[Rh(NH₃)₅(H₂O)]³⁺ in aqueous solution, octahedral, spin multiplicity 1 by ωB97M-V/SMD//B3LYP-D4 with no outer waters -> lowest Wiberg bond order from Rh to ammonia 0.41, highest Wiberg bond order from Rh to ammonia 0.51, Wiberg bond order from Rh to water 0.27